First-principles data

crystal & space group & theory & G [GPa] & elastic modulus [GPa] \\
\hline
orthorhombic Al3GaN4 & Pmn21 & r2SCAN meta-GGA & 128 & 318 \\